Computed values

V5HTe4 [I4/m] was studied in DFT (PBEsol), where its bulk modulus equals 67 GPa.

Within DFT (r2SCAN), BaNi3As2 [C2/m] is found to have a bulk modulus of 74 GPa.